Computed values

r²SCAN run on ordered PbMo0.5W0.5O4 (I-4) (remark: doubtful: it includes the strain energy of another functional's geometry) finished: energy of mixing ΔE_mix (reference states: PbWO4 and PbMoO4, both in space group I41/a) = 0.144 meV atom⁻¹